Calculated properties

Task: estimate the DD-PBE0 on HSE06 geometries result for the N–F complex (N_{O}–F_{O}) in bixbyite In2O3 (space group Ia-3) (charge +1, spin 1/2, about C1 symmetry, nucleus: N with 4 In at 2.11 to 2.54 Å, part of the defect and with the most spin).
Answer: isotropic part of the nitrogen-14 hyperfine tensor 23.3 MHz, b(¹⁴N) in A∥ = a + 2b 37.2 MHz, ¹⁴N nuclear quadrupole coupling constant 5.29 MHz and Voronoi spin population of the atom 0.856 electrons

Q: What does LAK on r²SCAN geometries give for a Ga atom (neighbours O at 1.94, 1.96, 2.00, 2.03, 2.07 and 2.12 Å; nearest metal Zn at 2.99 Å; 3.47 Å from the defect) at interstitial H (charge 0; as H on metal; nearest metals Zn at 1.7 Å, Zn at 2.6 Å, Ga at 2.9 Å, Ga at 3.2 Å and Zn at 3.3 Å) in amorphous phase of In-Ga-Zn-O with 1:2:1 cation stoichiometry (remark: a learned potential made the glass; the structure isn't a minimum in HSE06; the isotropic part lacks core polarization; this form is never the stable one in HSE06)?
A: The ⁶⁹Ga isotropic hyperfine coupling constant is -37.4 MHz, the principal ⁶⁹Ga hyperfine coupling constant of smallest magnitude is -35.5 MHz, the ⁶⁹Ga hyperfine principal value (intermediate in magnitude) is -38.3 MHz and the ⁶⁹Ga hyperfine tensor eigenvalue of greatest magnitude is -38.5 MHz.